Simulation summary

Q: What does GGA-PBEsol give for ZrO2:(Sr,Mo) in the polar Pca2₁ phase, on 6.25% and 6.25% of cation sites respectively (σ = 0, Zr28Sr2Mo2O64 SQS (one configuration), monodomain, direction 1 = longest axis, direction 3 = +P defined from the fluorite structure) (remark: not checked against measurements)?
A: The piezoelectric constant e31 is -2.67 C/m², the piezoelectric constant e32 is -2.28 C/m², the piezoelectric constant e15 is -0.32 C/m² and the piezoelectric constant e24 is 0.89 C/m².

Q: What does r²SCAN give for polar o-ZrO2 with 6.25% of the cations replaced by Sr and 3.12% of the O sites left vacant as compensation (film orientation (001), biaxial strain -2%, alloy model: one Zr30Sr2O62 SQS, domain state: single, tensor axes: 1 = long axis, 3 = P direction from the fluorite reference) (remark: not checked against measurements)?
A: The piezoelectric constant e31 is -0.67 C/m², the piezoelectric constant e32 is -2.20 C/m², the piezoelectric constant e15 is -0.11 C/m² and the piezoelectric constant e24 is 0.65 C/m².